DFT results

MgAs (space group #216) by r2SCAN+rVV10, from the optical spectrum → intraband plasma frequency 4.34 eV
Ca2OsH7 (space group #42) by a learned potential, which relaxed it where DFT didn't → volume from machine-learning force field relaxation without DFT refinement 10.06 Å^3/atom, formation energy from geometry optimization with a machine learning interatomic potential alone -0.369 eV atom⁻¹, energy above hull after MLIP-only relaxation 208 meV per atom